First-principles data

When Sc6CuIn2 in P-62m is calculated with r²SCAN (remark: metallic, and in good metals electrons carry most of the heat), the ratio of bulk to shear moduli (K/G) is 1.64, the longitudinal elastic wave velocity (vl) is 5.28 km s⁻¹, the transverse acoustic velocity is 3.06 km s⁻¹, the average acoustic velocity is 3.40 km s⁻¹, the characteristic Debye temperature Θ is 359 K and the lower limit of lattice thermal conductivity is 0.80 W m-1 K-1. When LiIrSn4 in I4/mcm is calculated with r²SCAN (remark: metallic, and in good metals electrons carry most of the heat), the ratio of bulk to shear moduli (K/G) is 1.42, the longitudinal elastic wave velocity (vl) is 4.17 km s⁻¹, the transverse acoustic velocity is 2.51 km s⁻¹, the average acoustic velocity is 2.78 km s⁻¹, the characteristic Debye temperature Θ is 300 K and the lower limit of lattice thermal conductivity is 0.68 W m-1 K-1. We ran r²SCAN on Ho3Os4Si13 in Pm-3n (remark: metallic, and in good metals electrons carry most of the heat) and found that its ratio of bulk to shear moduli (K/G) is 1.62, its longitudinal elastic wave velocity (vl) is 5.90 km s⁻¹, its transverse acoustic velocity is 3.43 km s⁻¹, its average acoustic velocity is 3.81 km s⁻¹, its characteristic Debye temperature Θ is 443 K and its lower limit of lattice thermal conductivity is 1.1 W m-1 K-1. We ran r²SCAN on La8Si5Bi in I-4 (remark: metallic, and in good metals electrons carry most of the heat) and found that its ratio of bulk to shear moduli (K/G) is 1.78, its longitudinal elastic wave velocity (vl) is 3.96 km s⁻¹, its transverse acoustic velocity is 2.24 km s⁻¹, its average acoustic velocity is 2.49 km s⁻¹, its characteristic Debye temperature Θ is 239 K and its lower limit of lattice thermal conductivity is 0.49 W m-1 K-1. When TiTa2Ru3 in P4/mmm is calculated with r²SCAN (remark: metallic, and in good metals electrons carry most of the heat), the ratio of bulk to shear moduli (K/G) is 2.82, the longitudinal elastic wave velocity (vl) is 5.37 km s⁻¹, the transverse acoustic velocity is 2.64 km s⁻¹, the average acoustic velocity is 2.96 km s⁻¹, the characteristic Debye temperature Θ is 356 K and the lower limit of lattice thermal conductivity is 0.96 W m-1 K-1. When Y6CoTe2 in Amm2 is calculated with r2SCAN+rVV10 (remark: metallic, and in good metals electrons carry most of the heat), the ratio of bulk to shear moduli (K/G) is 1.69, the longitudinal elastic wave velocity (vl) is 4.24 km s⁻¹, the transverse acoustic velocity is 2.44 km s⁻¹, the average acoustic velocity is 2.71 km s⁻¹, the characteristic Debye temperature Θ is 270 K and the lower limit of lattice thermal conductivity is 0.57 W m-1 K-1. When Nb4SnB3 in P6_3/mmc is calculated with r²SCAN (remark: metallic, and in good metals electrons carry most of the heat), the ratio of bulk to shear moduli (K/G) is 1.59, the longitudinal elastic wave velocity (vl) is 6.85 km s⁻¹, the transverse acoustic velocity is 4.01 km s⁻¹, the average acoustic velocity is 4.44 km s⁻¹, the characteristic Debye temperature Θ is 545 K and the lower limit of lattice thermal conductivity is 1.4 W m-1 K-1. When Tl3AsSe3 in R3m is calculated with r2SCAN+rVV10, the ratio of bulk to shear moduli (K/G) is 3.28, the longitudinal elastic wave velocity (vl) is 2.15 km s⁻¹, the transverse acoustic velocity is 1.00 km s⁻¹, the average acoustic velocity is 1.12 km s⁻¹, the characteristic Debye temperature Θ is 109 K and the lower limit of lattice thermal conductivity is 0.25 W m-1 K-1. When Y3Pd2Al4 in C2/m is calculated with r²SCAN (remark: metallic, and in good metals electrons carry most of the heat), the ratio of bulk to shear moduli (K/G) is 1.86, the longitudinal elastic wave velocity (vl) is 5.33 km s⁻¹, the transverse acoustic velocity is 2.98 km s⁻¹, the average acoustic velocity is 3.32 km s⁻¹, the characteristic Debye temperature Θ is 359 K and the lower limit of lattice thermal conductivity is 0.83 W m-1 K-1. We ran r²SCAN on β-CaP2O6 and found that its ratio of bulk to shear moduli (K/G) is 1.67, its longitudinal elastic wave velocity (vl) is 5.96 km s⁻¹, its transverse acoustic velocity is 3.44 km s⁻¹, its average acoustic velocity is 3.82 km s⁻¹, its characteristic Debye temperature Θ is 486 K and its lower limit of lattice thermal conductivity is 1.3 W m-1 K-1. We ran r2SCAN+rVV10 on ThRhBi in F-43m and found that its ratio of bulk to shear moduli (K/G) is 2.53, its longitudinal elastic wave velocity (vl) is 3.89 km s⁻¹, its transverse acoustic velocity is 1.98 km s⁻¹, its average acoustic velocity is 2.22 km s⁻¹, its characteristic Debye temperature Θ is 224 K and its lower limit of lattice thermal conductivity is 0.50 W m-1 K-1. We ran r2SCAN+U+rVV10 on Mn2F7 in P-1 and found that its ratio of bulk to shear moduli (K/G) is 2.38, its longitudinal elastic wave velocity (vl) is 3.22 km s⁻¹, its transverse acoustic velocity is 1.67 km s⁻¹, its average acoustic velocity is 1.87 km s⁻¹, its characteristic Debye temperature Θ is 236 K and its lower limit of lattice thermal conductivity is 0.66 W m-1 K-1.